formula & space group & system & theory & remark & result \\
\hline
CoCuAl3 & R3m & (11-20) surface, 5.5 Å film & EAM (force field) & - & surface energy 1.32 J/m² \\
Al4 Ga1 In1 Sb6 & P1 & - & DD-RSH-CAM & - & calculated widest gap near the Fermi level 1.175 eV; calculated gap between filled and empty levels 1.175 eV \\
Ga1 N1 Ti2 & - & thin (11$\bar{2}$0)-oriented layer, ~9 Å thick, indexed on the ordered crystal's axes, outermost Ti replaced by Zr & HSEsol & - & calculated band gap 0.00 eV \\
CrZn6 & I4/mmm & - & r²SCAN & - & density of states within about 0.4 eV of the Fermi level 0.340 states/eV per atom; largest spin moment on one atom 2.957 μB \\
Ba1 P1 Zn1 & - & thin (010)-oriented layer, ~12 Å thick, indexed on the ordered crystal's axes, outermost Zn replaced by Hg & r²SCAN & - & ionization potential 3.19 eV \\
HfZrTi6Mn4 & I4/mmm & - & GGA-PBEsol & - & bulk modulus 149 GPa \\
Se1 Te3 W2 & P2/m & nanosheet, N = 4 layers & DFT-LDA & - & electron affinity 3.91 eV \\
Bi2Te3-type In$_2$Te$_3$ & R$\bar{3}$m & Ta at the In position, Ta doping level: 7.14% & SCAN & - & density of states within about 0.4 eV of the Fermi level 0.247 states/eV per atom \\
O8 S1 Se1 Te2 & Cm & - & MACE-MPA-0 (machine-learned potential) & - & formation energy -1.15 eV per atom \\
Hf1 S1 Se3 Ti1 & C2/m & nanosheet, N = 2 layers & rVV10 & - & work function 5.54 eV \\
Al5 As3 Ga1 P3 & Pmm2 & neutral P on the Al site (site 5 of 5), 24-atom host supercell, chemical potentials taken from the elemental phases & HSE & doubtful: it includes the strain energy of another functional's geometry & formation energy 3.34 eV \\
As1 In5 P4 & I$\bar{4}$ & - & HSE & - & calculated widest gap near the Fermi level 1.293 eV; calculated gap between filled and empty levels 1.293 eV \\
Al1 Ni1 Rh2 & Fm$\bar{3}$m & (1 1 0)-oriented surface, film thickness 8.3 Å & r²SCAN & - & work function 4.82 eV \\
Mg7NiO8 & P4/mmm & neutral Mg vacancy (site 1 of 4), 32-atom cell, from the pure elements & r²SCAN & - & formation energy 7.98 eV \\
In1 Pd1 Ti1 & P6$_3$/mmc & (10$\bar{1}$0)-oriented surface, film thickness 16.0 Å & HSE & - & calculated band gap 0.00 eV \\
N3 Sc1 W1 & P2$_1$/m & (0 0 1)-oriented surface, film thickness 7.5 Å & DFT-LDA & doubtful: it includes the strain energy of another functional's geometry & surface energy 1.18 J/m² \\
TiCuSn4 & P4/mcc & Zr substituting for Ti, 1 in 4 & HSE & doubtful: it includes the strain energy of another functional's geometry & substitution energy 0.02 eV \\
In2 S1 Se1 Te1 & - & neutral Se on the Te site in a sheet, 35-atom host supercell, chemical potentials taken from the elemental phases & GGA-PBEsol & - & formation energy -0.68 eV \\
Al8 Co4 Cu3 Ir1 & Pmm2 & Pd at the Cu position (next to 8 Al, 5 Cu and 1 Ir), 1 out of 6 & HSE & - & density of states within about 0.4 eV of the Fermi level 0.235 states/eV per atom; spin polarisation near the Fermi level -3.50 %; net spin moment of the cell 7.649 μB; largest spin moment on one atom 1.395 μB \\
Zr2TaNb2Fe & C2/m & - & HSE & doubtful: it includes the strain energy of another functional's geometry & energy of mixing from Zr2Nb3Fe and Zr2Ta3Fe in the R-3m structure 0.786 meV/atom \\
K3NaFe2O8 & P-3m1 & - & HSE & - & calculated widest gap near the Fermi level 3.304 eV; calculated gap between filled and empty levels 3.304 eV; largest spin moment on one atom 1.476 μB \\
I2 Pd1 Se6 & P$\bar{1}$ & nanosheet, 1 ML & r2SCAN+D3(BJ)-ATM & - & formation energy -0.11 eV per atom \\
Zn7S5Te2 & Cm & - & GGA-PBEsol & - & shear modulus (Hill average) 30.78 GPa; Young's modulus (Hill average) 80.16 GPa; Poisson's ratio (Hill average) 0.302 \\
NiAs-type TiS & - & Co at the Ti position, 1 out of 18 & HSEsol & - & largest spin moment on one atom 1.980 μB \\
Cr3 N4 Ta4 W1 & I4mm & - & r²SCAN & - & transverse speed of sound in a polycrystal 3.757 km/s; elastic Debye temperature 552.2 K \\
Ga4 Mg1 Sr1 & P$\bar{6}$m2 & - & HISS & - & density of states within about 0.2 eV of the Fermi level 0.212 states/eV per atom \\
Br1 Cl3 Cs2 Sn1 & I4mm & In at the Sn position, 1 out of 5 & vdW-DF2 & doubtful & net spin moment of the cell 0.000 μB; largest spin moment on one atom 0.000 μB \\
Hf$_2$TlC MAX phase & - & In at the Tl position, 1 out of 8 & r2SCAN+SOC & - & density of states within about 0.4 eV of the Fermi level 0.253 states/eV per atom \\
Pb2CdSe3 & P-3m1 & (10-10) surface, 3.6 Å film & r2SCAN+rVV10+SOC & doubtful: it includes the strain energy of another functional's geometry & surface energy 0.51 J/m² \\
Mo3 Se1 Te7 V1 & P3m1 & S at the Te position (site 6 of 7), 1 out of 21 & r2SCAN+rVV10 & - & lattice constant a 3.509 Å; lattice constant c 27.94 Å; mean distance from the doped site to its 3 nearest neighbours 2.353 Å; change in volume per atom -0.995 % \\
KNaZnO2 & C2/c & (001) surface, 8.9 Å film & MACE-MPA-0 (machine-learned potential) & - & surface energy 0.43 J/m² \\
Al2 Ga1 In3 N6 & R3 & neutral In monovacancy, 24 atoms per supercell & DFT-LDA & - & net spin moment of the cell 3 μB; largest spin moment on one atom 0.758 μB \\